Simulation summary

DFT-LDA gives trigonal InGaP$_{2}$ in P3m1, #156 (1 + 1 superlattice) a θ$_{D}$ from elastic constants of 352.1 K.